{"formula": "BST50 (BaSrTi₂O₆)", "sg": "I4mm", "case": "N atom occupying an O lattice site (6-fold site), 1 in 18", "xc": "DFT (PBEsol)", "substitutional energy [eV]": 5.17}
{"formula": "rubidium arsenide (Rb₃As)", "sg": "P6₃/mmc", "case": "Si atom occupying an As lattice site, 1 in 6", "xc": "DFT (r2SCAN)", "substitutional energy [eV]": 2.90}
{"formula": "Cd2SSe", "sg": "P3m1", "case": "Ga substituting for Cd (next to 1 S and 3 Se), 1 in 16", "xc": "PET-MAD-S 1.6+D3(BJ) (machine-learned potential)", "substitutional energy [eV]": 0.22}
{"formula": "In₂AgNa₃", "sg": "Fd-3m", "case": "Mg atom occupying an Ag lattice site, 1 in 4", "xc": "DFT (PBEsol)", "substitutional energy [eV]": 0.09}